Computed values

DFT (r2SCAN) predicts that MnPd<sub>4</sub>Au<sub>3</sub> (I4/mmm, #139) has a Mn magnetic moment of 4.24 μ_B and a Pd magnetic moment of 0.10 μ_B. DFT (r2SCAN) predicts that LiEu<sub>2</sub>(CN<sub>2</sub>)I<sub>3</sub> (Fd-3m, #227) has a Eu magnetic moment of 6.80 μ_B. r2SCAN+rVV10 predicts that Li2HgPuCl8 (P2/m) has a Pu magnetic moment of 3.85 μ_B. DFT (r2SCAN) gives FeNi<sub>5</sub>Al<sub>2</sub> (Pbam, #55) a Fe magnetic moment of 2.91 μ_B and an Al magnetic moment of -0.04 μ_B.